* Al$_4$Te$_2$SeS, 2D sheet: PET-OMAD-S+D3(BJ) (machine-learned potential) (remark: doubtful: the cell and its end members may not have kept one structure) mixing enthalpy ΔH$_{mix}$ with respect to Al$_2$TeSe and Al$_2$TeS in the same 2D structure -1.324 meV/atom
* Al$_8$Te$_4$Se$_3$S, 2D sheet: GGA-PBEsol (remark: doubtful: the cell and its end members may not have kept one structure) mixing enthalpy ΔH$_{mix}$ with respect to Al$_2$TeSe and Al$_2$TeS in the same 2D structure -0.619 meV/atom